First-principles data

Task: estimate the EAM (force field) result for NiCuTi₄ [P4/mmm, no. 123] (at 4 GPa).
Answer: mean atomic volume 15.0 Å^3/atom

Q: What does PBEsol give for Na3AuS2 [R32]?
A: The calculated band gap is 1.80 eV.

Task: estimate the LDA result for Rb₃PoF [Pm-3m, no. 221].
Answer: formation energy -1.89 eV atom⁻¹

Q: What does rVV10 give for PbH₃Br [Cmc2₁, no. 36]?
A: The Voigt–Reuss–Hill shear modulus is 3.98 GPa, the E_VRH is 10.89 GPa and the Poisson's ratio (Voigt–Reuss–Hill average) is 0.370.

Task: estimate the rMS-RPBEl result for NbHf₃O₈ [Cmmm, no. 65] (+2% uniaxial strain along [001]) (remark: doubtful: a missing or small moment may come from starting with too little spin, or none).
Answer: calculated band gap 0.00 eV

Task: estimate the HSE12s result for Al₄Pd₅Mg [P4/mmm, no. 123].
Answer: calculated band gap 0.00 eV

Task: estimate the PBEsol result for In3AuO6 [P-1] (at 2 GPa).
Answer: CBM effective mass 0.21 m_e

Task: estimate the rVV10 result for NiSbSe₄ [C2/m, no. 12] (at 1 GPa).
Answer: density of states within about 0.2 eV of the Fermi energy 0.600 states/eV per atom

Task: estimate the PBE+U result for Gd2Mn2O7 [Fd-3m].
Answer: largest on-site spin moment 6.840 μB

Q: What does r2SCAN+SOC give for InAuSr [Pnma, no. 62] (+0.75% biaxial strain in the (001) plane)?
A: The density of states within about 0.4 eV of the Fermi energy is 0.469 states/eV per atom.

Task: estimate the PBEsol result for AlGa₆PSb₆ [Imm2, no. 44] (-1% biaxial strain in the (001) plane).
Answer: strain energy per atom 1.564 meV/atom and mean in-plane stress (negative in compression) -0.933 GPa

Task: estimate the EAM (force field) result for CuPd₃Pt₂ [P4/mmm, no. 123] (-0.8% uniaxial strain along [100]).
Answer: strain energy per atom 0.508 meV/atom and stress along the uniaxial loading direction (positive for tension) -1.437 GPa

Task: estimate the PBEsol result for TiV3C2N2 [P-6m2].
Answer: volumetric mass density 5.754 g/cm³, average nearest-neighbor distance ⟨dNN⟩ 2.087 Å, lattice parameter a 2.830 Å, cell length c 10.51 Å and mean Ti-site bond distance (CN = 6) 2.127 Å

Task: estimate the PBEsol result for Hg₃Zn₄Se₃Te₄ [R3m, no. 160].
Answer: mean atomic volume 28.3 Å^3/atom

Q: What does rVV10 give for Cd₂Pb₄O₄BrCl₃ [P1, no. 1] (-0.75% biaxial strain in the (010) plane)?
A: The mean atomic volume is 22.4 Å^3/atom.

Task: estimate the PET-OMat-S (machine-learned potential) result for Pt₃Co [P4/nmm, no. 129].
Answer: K0 221 GPa